Crystal  Symmetry  Functional  E_form [eV/atom]
monoclinic ordered Tl2Cd0.5Zn2.5Te4  C2, #5  r2SCAN  -0.46